Simulation summary

We ran r²SCAN+rVV10 on the reaction Si-O + HCl → Si-Cl + H-O of one molecule with one Si-O bond in fluorosilicate glass (SiOF) with 7% F (modelled as Si36F8O68) (at one 1.62 Å bond picked for a low product, with the attacked Si bonded to 1 F and 3 O, and the leaving O to 2 Si at an angle of 135° to the bond) (remark: barely checked against measurements; the glass is a bond-switching model; probably about 0.2 eV too low, to judge by coupled cluster on molecules) and found that its barrier height ΔE‡ relative to the infinitely separated molecule and glass is 1.14 eV and its E_act with respect to the molecule's most favorable state next to the bond is 1.54 eV. When the reaction Mo(NMe2)4 → Mo(NMe2)3* + NMe2* (Mo(NMe2)4 = tetrakis(dimethylamido)molybdenum) at a full inhibitor layer of butanethiol (bound by BuSH → C4H9S* + ½ H2; 5.9 per nm²), less one molecule per cell, on bare molybdenum(110) (slab cell with a surface area of 1.54 nm²) is calculated with r²SCAN+rVV10 (remark: not checked against measurements; from a constrained structure, not a true saddle), the transition-state energy relative to the separated reactants is 5.61 eV and the inhibitor-induced shift in transition-state energy (inhibited minus uninhibited surface, each at its best site) is 9.88 eV. When the reaction GaMe3 → GaMe2* + Me* (GaMe3 = trimethylgallium) on amorphous Al2O3 surface with an OH density of 7.2 nm⁻² (slab cell with a surface area of 1.11 nm²) is calculated with r²SCAN+rVV10 (remark: this method missed its lab check on barriers; one patch of a glass that a learned potential made; other bonds change too; the slab has a lower form), the transition-state energy relative to the separated reactants is 0.28 eV. When the reaction MoCl5 → MoCl4* + Cl* at a full inhibitor layer of methanethiol (bound by MeSH → CH3S* + ½ H2; 6.2 per nm²) on clean (100) surface of TiN (slab cell with a surface area of 1.78 nm²) is calculated with rev-vdW-DF2//r²SCAN+rVV10 (remark: not checked against measurements; the top may be a constrained point on the way into the layer), the transition-state energy relative to the separated reactants is -0.79 eV and the inhibitor-induced shift in transition-state energy (inhibited minus uninhibited surface, each at its best site) is 4.04 eV.